pristine monoclinic HfO2(001), surface Hf atom (bonded to 4 O, and to C of the adsorbate; 0.8 Å below the adsorbate-free surface's top heavy atom) beside reacted AlEt3 (split into C4H10Al (on Hf and O) and C2H5 (on Hf)), surface coverage 0.95 nm⁻²; PBEsol ΔSCF on r2SCAN+rVV10 geometries (remark: its lab check passed, but had no case like this; the surface is metastable, as it has a lower form; its calibration, in a metal, may not carry over; other products may be lower; less sure for a transition metal in a compound); Hf 4f7/2 core-level binding energy (CLBE, from the surface's pre-adsorption vacuum level, aligned to one measured peak): 21.49 eV